Simulation summary

InGaZnO4 in a low-density amorphous state at 4.75 g/cm³, In atom (with a share of the trapped electrons; neighbours O at 2.11 and 2.21 Å; nearest metal Zn at 2.66 Å; 2.28 Å from the defect) at an O vacancy holding one H (charge -1; as H on metal; the missing O was bonded to 2 In and 1 Zn; nearest metals Zn at 1.8 Å, In at 2.3 Å, In at 2.3 Å, Ga at 3.2 Å and Ga at 3.7 Å)
functional: r²SCAN
remark: such values missed their lab check, which had only other elements; a learned potential made the glass; metals trap two of the electrons, and in HSE06 such forms are almost never as stable as charge +1
¹¹⁵In quadrupole coupling C_Q (eQV_zz/h): 396 MHz
asymmetry parameter η of the electric field gradient tensor: 0.58